First-principles data

Compound  Symmetry  Case  Method  Remark  Result
CHf2  P-3m1, No. 164  in the unit cell of Nb2C  DFT-HSE06  -  density of states within about 0.2 eV of the Fermi level 0.371 states/eV per atom; mean Fermi velocity 4.588 10⁵ m/s
Se4Sn3  C2/m, No. 12  -  MACE-MPA-0 (machine-learned potential)  -  formation energy -0.4 eV/atom
HfAg  P4/nmm  +0.75% shear strain between [100] and [001]  DFT-PBEsol  -  reflectance at 589 nm 56.37 %; refractive index at 589 nm 3.825; extinction coefficient at 589 nm 3.433; refractive index at 193 nm 1.800; extinction coefficient at 193 nm 1.940
Na2ZnSiSe4  I-4  -  DFT-PBEsol  -  formation energy -0.8 eV/atom
CrRbSe4Sn  P1, No. 1  ordering with P1 symmetry, 67% of pairs unlike  PBE0  -  largest spin moment on one atom 3.147 μB
MgPt2Zr  P42/mmc, No. 131  -  DFT-r2SCAN  -  density of states within about 0.4 eV of the Fermi level 0.573 states/eV per atom
PtSc6Se2  P-62m, No. 189  in the unit cell of Sc6PtTe2  HISS+SOC  -  density of states within about 0.2 eV of the Fermi level 0.717 states/eV per atom
In4ScY3  Im-3m, No. 229  -  DFT-HSE06  -  density of states within about 0.2 eV of the Fermi level 0.388 states/eV per atom
samarium disulfide  P4/nmm, No. 129  -  rVV10  -  density of states within about 0.2 eV of the Fermi level 1.522 states/eV per atom; largest spin moment on one atom 5.267 μB; energy relative to the P21/c structure 51.79 meV/atom
Al5AsGa2P6  R3m, No. 160  -  SevenNet-l3i5 (machine-learned potential)  -  elastic constant C44 33.90 GPa; Poisson's ratio (Hill average) 0.288; Vickers hardness (empirical estimate) 5.940 GPa; longitudinal speed of sound in a polycrystal 6.632 km/s; transverse speed of sound in a polycrystal 3.619 km/s; elastic Debye temperature 434.6 K
3R-niobium disulfide  -  4 GPa  rev-vdW-DF2  -  reflectance at 589 nm 29.98 %; refractive index at 589 nm 3.391; extinction coefficient at 589 nm 0.302; refractive index at 193 nm 1.759; extinction coefficient at 193 nm 2.351
Br2HTl  I4/mcm, No. 140  +3% shear, axes [110] and [001]  HSEsol  -  electron effective mass 0.31 m_e
KNa2P  Pmmn  -  DFT-HSE06  -  calculated band gap 0.9 eV
BaBiAsO6  P312  -  DD-r2SCANH  -  calculated smallest direct gap 4.094 eV
FeCo3Pd  P21/m  -  DFT-PBEsol  -  lowest optical phonon at the zone centre (negative if imaginary) 127.7 cm⁻¹
Al6MnSn2  P-62m, No. 189  -  DFT-HSE06  doubtful  volume 19 Å³/atom
C10H6S2  P-1, No. 2  -  DFT (LDA)  -  electron effective mass 1.64 m_e
AlF6La  Fm-3m, No. 225  [110] axis strained uniaxially by -2%  HSE06+BSE  doubtful  binding energy of the lowest direct exciton 2.868 eV; energy of the lowest bright exciton 6.560 eV; refractive index at 589 nm with excitons 1.419
CdLi2MgSb2  P-4m2, No. 115  -  PBEsol+D3(BJ)  -  formation energy -0.4 eV/atom
Bi2Cs2Pt  Cmcm, No. 63  -  DFT-r2SCAN  -  formation energy -0.5 eV/atom
Mo3Se4Te2  P3m1, No. 156  4 GPa  HSE06+D3  -  calculated band gap 0.8 eV
CoMn3Sn4  P4/mmm, No. 123  -  AM05  -  magnetic moment 1.2 μB/atom
OPrSe2V  C2/m, No. 12  (001) plane strained biaxially by -0.5%  DFT-PBEsol  -  calculated band gap 0.0 eV
TaNbPd  P4/nmm  -4.5% biaxial strain in the (001) plane  WC  -  calculated band gap 0.0 eV